crystal & space group & system & functional & remark & hole effective mass mh* harmonically averaged over directions [mₑ] & measured \\
\hline
Cd1 O6 Sn2 Zn1 & R3, No. 146 & +2.25% uniaxial strain along [0001] & PBE+D3(BJ) & - & 2.550 & - \\
ZrCoBi & F-43m & - & LDA & - & 1.209 & - \\
alpha-B & R-3m & -0.8% biaxial strain in the (10-10) plane & r2SCAN & - & 0.259 & unstrained B (β-rhombohedral, R-3m): hole mass = 1.8 m_e \\
O6 Sr2 Ti1 Zr1 & I4/m, No. 87 & +3% biaxial strain in the (110) plane & PBEsol & doubtful & 1.815 & - \\
ordered GaP0.5As0.5 & Pm, No. 6 & +2.4% biaxial strain in the (010) plane, other dimensions held & GLLB-SC & - & 0.173 & - \\
Ba2YNbO6 & Fm-3m & +1.5% biaxial strain in the (001) plane, other dimensions held & PBEsol & doubtful & 1.457 & - \\
ordered ZnSe0.25S0.75 & P-43m, No. 215 & - & PBEsol+D3(BJ) & - & 0.318 & - \\
Ag1 Li1 Nb2 O6 & R3, No. 146 & - & PBE & doubtful & 1.938 & - \\